Computed values

crystal	space group	system	method	remark	result
LaAuCu4	F-43m	neutral Au-on-Cu antisite, 24-atom cell, from the pure elements	WC	doubtful: it includes the strain energy of another functional's geometry	E_form -0.52 eV
Br6 Cd1 Sb1 Tl1	P312	-	DFT (PBEsol)	-	volume 34.8 Å³/atom
B1 C7 Nb4	P-6m2	-	DFT (PBEsol)	-	heat of formation 0.45 eV atom⁻¹
BiSbSe3	Cm	-	r2SCAN+D3(BJ)	-	volume 28.6 Å³/atom